Simulation summary

Formula	Space group	Case	Method	Remark	Result
fluorinated α-Al2O3(0001), with 10.2 F per nm²	-	top Al atom (originally bonded to 3 F and 3 O) carrying 1 HCOO (the surface has 1 F fewer), in a rebuilt form of the surface, 1.37 nm² cell	r2SCAN+rVV10	the starting site has a lower form; the surface has many rebuilt forms, and lower ones may exist	atoms-in-molecules (AIM) Bader charge of Al 2.62 e; total net charge on the ligands (Bader) -0.84 e; outward shift of the Al atom -0.06 angstrom; minimum Al-surface bond length 1.82 angstrom; number of remaining Al–surface bonds 5
the Σ17 (334)[1-10] symmetric tilt grain boundary in diamond-cubic Si	-	-	r2SCAN	may depend on the cell's size	distance from the centre of the largest interstitial void to the nearest atomic nucleus 2.75 angstrom
SiO2 in non-crystalline form	-	reaction Si-O + HF → Si-F + H-O of one molecule with one Si-O bond, at one 1.62 Å bond picked as typical, with the attacked Si bonded to 4 O, and the leaving O to 2 Si at an angle of 128° to the bond	transition-state theory on r2SCAN+rVV10	not checked against measurements; a learned potential made the glass; may be several orders of magnitude too high; no tunnelling or back reaction	log10(k/s⁻¹) at 25 °C, with the molecule already next to the bond -8.0; log10(r/s⁻¹) for the per-bond rate r at 25 °C and an equilibrium gas pressure of 1 bar -8.8
Mo(111): MoO2(acac)* -> MoO2* + acac*	-	acac: acetylacetonate	RPBE//rev-vdW-DF2	this method puts whole depositions too far uphill	energy change of the surface reaction, each species adsorbed on its own -0.68 eV
a-InGaZnO4 (cooling rate 3 K/ps)	-	defect-free, quenched sample 7	LAK ΔSCF on r2SCAN geometries	such values missed their lab check; a learned potential made the glass	Δ(ΔBE) vs. crystalline In2O3 (mean O 1s BE minus mean In 3d BE) 0.13 eV; offset of the mean oxygen 1s minus gallium 2p binding-energy difference from the crystalline beta-Ga2O3 value -0.13 eV; Δ(ΔBE) vs. crystalline ZnO (mean O 1s BE minus mean Zn 2p BE) -0.24 eV
HCOOH(ads) → COOH(ads) + H(ads) on the Ir(211) surface	-	-	RPBE//rev-vdW-DF2	not checked against measurements	energy change of the surface reaction, each species adsorbed on its own -0.99 eV
monoclinic HfO2	P21/c	Si on Hf's site next to interstitial F, charge -1, atom: Si with 1 F at 1.54 Å, 3 O at 1.60 to 1.63 Å and 1 Hf at 2.81 Å, part of the defect	r2SCAN ΔSCF	such values missed their lab check; the frozen core may make Si's shifts 10 to 20% too large	Si 2p XPS chemical shift vs. Si on the Hf site (q = 0) -0.42 eV; initial-state component of the Si 2p XPS chemical shift, referenced to silicon substituting for hafnium in the 0 charge state -0.78 eV; core-hole screening contribution to the Si 2p binding-energy shift with respect to substitutional Si_Hf with charge 0 0.36 eV
Ti(NH)Cl* + H* → Ti(NH)* + HCl* step on the (100) surface of TiN with mixed N/Ti termination	-	-	r2SCAN+rVV10//rev-vdW-DF2	the same calculation in rev-vdW-DF2 missed its lab check; the saddle is only one stage's, and another may be higher; freeing the products takes more than this barrier; a lower minimum lies just before the saddle; DFT didn't follow the whole path; a reactant or product has no intact minimum	Ea relative to separately adsorbed reactants 2.61 eV